Simulation summary

[r2SCAN+SOC] ScZrTi2P2 in I4mm, B substituting for P (next to 4 Sc, 4 Ti and 1 Zr), 1 in 10: density of states within about 0.4 eV of the Fermi level = 0.766 states/eV per atom
[GW (G0W0@r2SCAN)] monoclinic Hg₂Zn₂S₃Se in Pm: computed widest gap near the Fermi level = 1.037 eV, computed gap between filled and empty levels = 1.037 eV
[BLYP] orthorhombic NbMo₃ in Immm: computed band gap = 0.0 eV
[MGGAC] (100) orthorhombic ordered PbS₀.₇₅Se₀.₂₅ surface in Pmmn, 10.5 Å thick: electron affinity = 4.2 eV